Simulation summary

Crystal, System, Theory, Remark, Result
α-cristobalite SiO2(101) with 4.9 Si-H per nm², surface Si atom (bonded to 4 O; 1.5 Å below the surface's top heavy atom; one of 4 alike), PBEsol ΔSCF on r2SCAN+rVV10 geometries, "its lab check passed, but had no case like this", "core-level Si 2p3/2 binding energy (from the vacuum level, calibrated to one measured line) 108.13 eV"
adsorbate-free Si(100) with buckled Si-Si dimers in a p(2×2) arrangement, "surface Si atom (bonded to 3 Si, and to Al of the adsorbate; 0.4 Å below the adsorbate-free surface's top heavy atom) beside intact adsorbed AlCl3, adsorbate coverage of 0.85 per nm²", r2SCAN ΔSCF on r2SCAN+rVV10 geometries, "its lab check passed, but had no case like this", "core-level Si 2p3/2 binding energy (from the vacuum level of the adsorbate-free surface, calibrated to one measured line) 104.15 eV; core-level Si 2p3/2 binding-energy shift (relative to the substrate's own line) -0.10 eV; initial-state part of the Si 2p3/2 shift (relative to the substrate's own line) -0.17 eV; final-state (screening) part of the Si 2p3/2 shift (relative to the substrate's own line) 0.07 eV"
"clean NiSi(010) (Pnma setting, b the shortest axis)", "surface Si atom (bonded to H, 4 Ni and Si; 0.2 Å above the adsorbate-free surface's top heavy atom) beside reacted EtSH (split into C2H5S (on Si) and H (on Si)), adsorbate coverage of 0.89 per nm²", r2SCAN ΔSCF on r2SCAN+rVV10 geometries, "its lab check passed, but had no case like this; the thin slab distorts; the surface is metastable, as it has a lower form; other products may be lower", "core-level Si 2p3/2 binding energy (from the Fermi level, calibrated to one measured line) 99.15 eV; core-level Si 2p3/2 binding-energy shift (relative to the substrate's own line) -0.42 eV; initial-state part of the Si 2p3/2 shift (relative to the substrate's own line) -0.53 eV; final-state (screening) part of the Si 2p3/2 shift (relative to the substrate's own line) 0.11 eV"
clean CoSi2(111) surface with Si–Co–Si trilayer termination, "surface Si atom (bonded to 2 Co, and to N of the adsorbate; 0.1 Å above the adsorbate-free surface's top heavy atom; one of 2 alike) beside adsorbed atomic N, adsorbate coverage of 0.91 per nm²", PBEsol ΔSCF on r2SCAN+rVV10 geometries, "its lab check passed, but had no case like this; a bond of the surface opens", "core-level Si 2p3/2 binding energy (from the Fermi level, calibrated to one measured line) 99.57 eV; core-level Si 2p3/2 binding-energy shift (relative to the substrate's own line) -0.01 eV"
bare β-Si3N4(0001), "surface Si atom (bonded to 3 N, and to Br of the adsorbate; 0.2 Å below the adsorbate-free surface's top heavy atom) beside reacted HBr (split into Br (on Si) and H (on N)), coverage 0.67 per nm²", HSE06 ΔSCF on r2SCAN+rVV10 geometries, "its lab check passed, but had no case like this; the surface is metastable, as it has a lower form; other products may be lower", "core-level Si 2p3/2 binding energy (from the vacuum level of the adsorbate-free surface, calibrated to one measured line) 107.62 eV; core-level Si 2p3/2 binding-energy shift (relative to the substrate's own line) 0.81 eV"